Calculated properties

NaInHfF6 (sodium indium hafnium fluoride) (P312, No. 149) (+2% biaxial strain parallel to (10-10)) was studied in DFT-HSE06, where its theoretical band gap equals 5.66 eV.
As measured, unstrained Fe (phase not stated) has a band gap of 0 eV (a metal, no gap). Within DFT-HSE06, hcp elemental iron (P6_3/mmc, No. 194) (applied [11-20]–[1-100] shear of +2.4%) is found to have a theoretical band gap of 0.00 eV.